Computed values

Ba$_2$HgO$_4$Zn (No. 10), 1 + 1 superlattice by r²SCAN (remark: doubtful: two programs disagree under PBEsol) -> mean distance from Hg to its 2 nearest neighbours 1.971 Å